{"compound": "BaSiN₂", "space_group": "P6̄m2", "method": "LDA (VWN)", "D(E) averaged from about 0.2 eV below to about 0.2 eV above EF [states/eV per atom]": 0.427, "mean Fermi speed [10⁵ m/s]": 5.711}